First-principles data

Within r2SCAN+rVV10, an unsupported (0001)-oriented slab of 4 cation layers from the P-3m1 hexagonal polymorph of La2O3 (Miller indices referred to a 3.9 × 3.9 × 6.1 Å cell, under -2% biaxial strain, clean surfaces) (remark: not checked against measurements) is found to have a mean cation Bader charge in cation layer 1 (counted from the surface, mean of both faces) of 2.07 e and a mean cation Bader charge in cation layer 2 (counted from the surface, mean of both faces) of 2.07 e. Within r2SCAN+rVV10, a P42/mnm bct ZnO (100) film, free-standing, 6 cation layers (indexing cell 5.5 × 5.5 × 3.3 Å, surface cell 2×1, H2O coverage per face: 4 per 36 Å²) (remark: not checked against measurements) is found to have a mean cation Bader charge in cation layer 1 (counted from the surface, mean of both faces) of 1.28 e, a mean cation Bader charge in cation layer 2 (counted from the surface, mean of both faces) of 1.27 e and a mean cation Bader charge in cation layer 3 (counted from the surface, mean of both faces) of 1.27 e.